Simulation summary

Formula, Theory, Length of the reacting Ti–Cl bond in the first reactant [Å], "Ti-Cl Mayer BO (reacting bond, reactant 1)", q_Hirshfeld(Ti) in the first reactant [e], Length of the aluminum–carbon bond that reacts in the second reactant [Å], Al–C Mayer bond order in the second reactant (reacting bond), Hirshfeld charge on Al in the second reactant [e]
gas-phase ligand exchange Ti(N(CH3)2)2Cl2 + Al(CH3)3 → Ti(N(CH3)2)2(CH3)Cl + Al(CH3)2Cl, ωB97X-D3(BJ), 2.23, 1.03, 0.45, 1.96, 1.05, 0.59